optB86b-vdW gives Bi_Sr in strontium peroxide (SrO2) [Cmcm] (1 of 12 replaced) a net spin moment of the cell of 1 μB and a largest spin moment on one atom of 0.261 μB. HSE12s gives V_P^{0} in Ti4C2SbP [P-6m2] (cell size N_atoms = 32) a density of states within about 0.4 eV of the Fermi level of 0.410 states/eV per atom. PET-OMat-S (machine-learned potential) gives V_Ag^{0} (site 2 of 2) in Ag4GeSb3Te8 [R-3m] (pure-element reservoirs, 32-atom supercell) a formation energy of -0.1 eV. PBEsol predicts that the (11-20) surface of TiCoAl2 [R3m] (7.1 Å film) has a surface energy of 1.5 J/m².